According to r²SCAN molecular dynamics, the recoil ejection of AlCl from the surface of initially bare Al(110), then modified (added Cl: 4.4 per nm²) (kick along the outward normal to the group fragment of 1 Al and 1 Cl as a whole with ligands that it shared with its neighbours, which has 7 Al-Al, 1 Al-Cl and 1 Cl-Al bonds to the surface and whose Al lies 2.12 Å below the highest atom, 0.90 nm² cell at 0 K, one trajectory after a recoil of 3.208 eV) has a magnetic moment within the fragment of 1 Al and 1 Cl's atomic spheres (at 186.82 fs) of 0.00 μB and a magnetic moment within the fragment of 1 Al and 1 Cl's atomic spheres (at 241.36 fs) of 0.00 μB.